Calculated properties

Task: estimate the DFT-HSE06 result for Mg substituting for Al adjacent to Mg substituting for Al (Mg(Al)–Mg(Al)) in AlN (charge 0, spin 1, about Cs symmetry, nucleus: Al with 4 N at 1.86 to 1.90 Å, 1.87 Å from the atom with the most spin, mean of 2 alike) (remark: the isotropic part lacks core polarization).
Answer: isotropic component of the aluminum-27 hyperfine interaction -13.5 MHz and ²⁷Al anisotropic hyperfine constant b (A∥ = a + 2b) 0.45 MHz